First-principles data

## Ba2 Sr1 Te3 (space group P-3m1, No. 164), at T = 600 K
r²SCAN+rVV10 results
lattice thermal conductivity (a): 2.9 W/(m K)
lattice thermal conductivity (b): 2.9 W/(m K)
lattice thermal conductivity (c): 3.0 W/(m K)